Simulation summary

Within r2SCAN+rVV10 with PBEsol's Born charges and ε∞, Ruddlesden-Popper-type Ca2HfO4 ((001) film at 0% biaxial strain, space group Pbca, the ideal Ruddlesden-Popper cell's axes a ≤ b, single domain at 0 K and fixed strain) (remark: not checked against measurements) is found to have a mean static permittivity of 17.7, a static permittivity normal to the film of 13.5, a static permittivity along a of 19.8, a static permittivity along b of 19.8 and a static permittivity along c of 13.5. Within PBEsol, tetragonal (P42/nmc) Hf0.5Zr0.5O2 with Ge on 3.12% of the cation sites and uncompensated vacancies on 3.12% of the O sites (stress-free, one quasi-random Zr16Hf15GeO62 cell) (remark: the same calculation in r2SCAN+rVV10 missed its lab check; linear only in small fields; functionals disagree widely) is found to have a mean static permittivity (at fixed strain) of 94.3, a lowest principal static permittivity (at fixed strain) of 20.5, a middle principal static permittivity (at fixed strain) of 80.2 and a highest principal static permittivity (at fixed strain) of 182.1. O-deficient orthorhombic Pca2_1 Hf0.5Zr0.5O2 with uncompensated vacancies on 3.12% of the O sites ((001) film, +2% biaxial strain, one Hf16Zr16O62 SQS) was studied in r2SCAN+rVV10 (remark: not checked against measurements), where its mean static permittivity (at fixed strain) equals 25.0, its static permittivity normal to the film (at fixed strain) equals 25.4, its mean optical permittivity equals 5.30, its static permittivity along the long axis a (at fixed strain) equals 21.8, its static permittivity along b (at fixed strain) equals 27.9 and its static permittivity along the polar axis c (at fixed strain) equals 25.4. Within r2SCAN, Ce-doped polar orthorhombic Hf0.5Zr0.5O2 (Pca2₁) with Ce on 9.38% of cation sites (stress-free, Zr15Hf14Ce3O64 SQS supercell, one configuration) is found to have a mean static permittivity (at fixed strain) of 25.7, a static permittivity along the long axis a (at fixed strain) of 22.1, a static permittivity along b (at fixed strain) of 27.4 and a static permittivity along the polar axis c (at fixed strain) of 27.7. Within PBEsol, ZrO2:Ca (3.12 cat%) in the monoclinic P21/c phase with compensating V_O on 1.56% of sites (lattice-matched to the polar phase's (111) plane under +2% biaxial strain, own minimum-energy orientation, cation disorder from a single Zr31CaO63 SQS) (remark: not checked against measurements) is found to have a mean static permittivity (at fixed strain) of 21.8, a static permittivity normal to the film (at fixed strain, with its long axis at about 55° to the film's normal, its twofold axis at about 55° to the film's normal and the normal within its obtuse angle) of 22.7, a mean optical permittivity of 5.40, a lowest principal static permittivity (at fixed strain) of 18.3, a middle principal static permittivity (at fixed strain) of 23.2 and a highest principal static permittivity (at fixed strain) of 23.9. perovskite-type CaTiO3 ((111) film at +2% biaxial strain, space group Pc, pseudocubic axes a ≤ b ≤ c, single domain at 0 K and fixed strain) was studied in LDA (remark: the same calculation in r2SCAN+rVV10 missed its lab check; the cell is polar, so this may be a frozen ferroelectric's response; r2SCAN+rVV10 overestimates undoped CaTiO3's permittivity), where its mean static permittivity equals 243, its static permittivity normal to the film equals 232, its static permittivity along a equals 256, its static permittivity along b equals 256 and its static permittivity along c equals 218. rutile-structured TiO2 with 1 strontium substituted for titanium and 2 interstitially incorporated hydrogen per 16 formula units (lowest-energy configuration found, relaxed to zero stress, space group P1, ideal rutile axes with a ≤ b, single domain at 0 K and constant strain) was studied in PBEsol (remark: the same calculation in r2SCAN+rVV10 missed its lab check; the rutile cell can't hold a distortion that may lower it; undoped rutile TiO2 comes out much too soft), where its mean static permittivity equals 136, its static permittivity along a equals 117, its static permittivity along b equals 108 and its static permittivity along c equals 183. Within PBEsol, Te-doped rutile TiO2 (3 Te replacing Ti in 8 formula units) (one quasi-random cell, stress-free, space group C2, the ideal rutile cell's axes a ≤ b, single domain at 0 K and fixed strain) (remark: the same calculation in r2SCAN+rVV10 missed its lab check; the cell is polar, so this may be a frozen ferroelectric's response; undoped rutile TiO2 comes out much too soft) is found to have a mean static permittivity of 61.1, a static permittivity along a of 45.6, a static permittivity along b of 45.6 and a static permittivity along c of 92.2. Al-doped monoclinic ZrO2 (P21/c) with 6.25% of cation sites doped, charge-compensating O vacancies on 1.56% of O sites and uncompensated O vacancies on a further 1.56% (stress-free, Zr30Al2O62 SQS supercell, one configuration) was studied in r2SCAN+rVV10 (remark: not checked against measurements), where its mean static permittivity (at fixed strain) equals 19.0, its mean optical permittivity equals 4.96, its lowest principal static permittivity (at fixed strain) equals 15.8, its middle principal static permittivity (at fixed strain) equals 19.6 and its highest principal static permittivity (at fixed strain) equals 21.5. Within PBEsol, gadolinium-doped ZrO2 in the polar Pca2_1 phase, Gd on 6.25% of cation sites with compensating V_O on 1.56% of O sites ((001) film, -2% biaxial strain, one Zr30Gd2O63 SQS) (remark: not checked against measurements) is found to have a mean static permittivity (at fixed strain) of 31.8, a static permittivity normal to the film (at fixed strain) of 44.7, a mean optical permittivity of 5.44, a static permittivity along the long axis a (at fixed strain) of 21.5, a static permittivity along b (at fixed strain) of 29.2 and a static permittivity along the polar axis c (at fixed strain) of 44.7. polar orthorhombic (Pca21) ZrO2 with Ba on 6.25% of the cation sites and W on 6.25% of the cation sites (stress-free, Zr28Ba2W2O64 SQS supercell, one configuration) was studied in PBEsol (remark: linear only in small fields; functionals disagree widely), where its mean static permittivity (at fixed strain) equals 34.5, its static permittivity along the long axis a (at fixed strain) equals 26.2, its static permittivity along b (at fixed strain) equals 37.2 and its static permittivity along the polar axis c (at fixed strain) equals 40.1. tetragonal (P42/nmc) HfO2 doped with Y on 6.25% of the cation sites, with compensating vacancies on 1.56% and uncompensated vacancies on 1.56% of the O sites (stress-free, Hf30Y2O62 SQS supercell, one configuration) was studied in HSE06 (remark: the same calculation in r2SCAN+rVV10 missed its lab check; the tetragonal cell is distorted, and is tetragonal only on average), where its mean static permittivity (at fixed strain) equals 31.5, its lowest principal static permittivity (at fixed strain) equals 20.9, its middle principal static permittivity (at fixed strain) equals 30.7 and its highest principal static permittivity (at fixed strain) equals 43.0.